Calculations on Ag2CdSiSe4 [I-42m] with DFT (LDA) yield a formation enthalpy of -0.29 eV atom⁻¹.

With PET-OMAD-S+D3(BJ) (machine-learned potential), we obtain for MgIn2SnO6 [R3] (+1% uniaxial strain along [1-100]) a total energy per atom referenced to zero strain of 0.724 meV atom⁻¹ and a uniaxial stress σ (positive in tension) of 1.985 GPa.

Calculations on Rh5Ni [P4/mmm] (-2% uniaxial strain along [001]) with DFT-PBEsol yield a volume of 12.9 A^3/atom.

Calculations on hexagonal ZnTe [P63mc] (+2% biaxial strain in the (11-20) plane) with MACE-MPA-0 (machine-learned potential) yield a lowest optical phonon frequency at Γ (imaginary shown as negative) of 43.75 cm-1.

With revM06, we obtain for Pb4SeS2Te [Cmmm] (remark: doubtful: the cell and its end members may not have kept one structure) a ΔH_mix relative to Pb4Se3Te (Cmmm) and Pb4S3Te (Cmmm) of 18.24 meV atom⁻¹.

With AM05, we obtain for Nb5Ni [P4/mmm] a density of states within about 0.2 eV of the Fermi energy of 1.185 states/eV per atom, an arithmetic mean of the Voigt and Reuss shear moduli of 36.65 GPa, a Young's modulus E in the Hill approximation of 103.4 GPa, an elastic stiffness constant C11 of 249.5 GPa, an elastic stiffness constant C12 of 190.6 GPa and an elastic stiffness constant C13 of 143.2 GPa.

Calculations on NbFe4Pd [F-43m] with MACE-MPA-0 (machine-learned potential) yield a formation enthalpy of -0.13 eV atom⁻¹.

Calculations on Li4SrN2 [I41/amd] with PET-OMAD-S (machine-learned potential) yield a bulk modulus K of 57 GPa.

Calculations on Zn5SSe4 [I-4m2] with DFT-PBEsol yield a volume of 21.7 A^3/atom.

With LC-ωPBE, we obtain for Tl2SBr5Cl [I4mm] a calculated electronic band gap of 6.50 eV.

Calculations on SrPd2In [P63/mmc] (-0.5% uniaxial strain along [11-20]) with DFT-r2SCAN (remark: without LO-TO splitting) yield a highest phonon wavenumber at q = 0 (without LO–TO splitting) of 186 cm-1.

Calculations on Ga5SbAs4 [I-4] with r2SCAN+SOC yield a formation enthalpy of -0.40 eV atom⁻¹.